Experiment gives unstrained Sn2S3 (Pnma) a band gap of 1.1 eV. HSE predicts that ottemannite Sn2S3 (space group Pnma, #62) ((001) in-plane biaxial strain of -1.5%, no out-of-plane cell relaxation) has a calculated band gap Eg of 1.1 eV.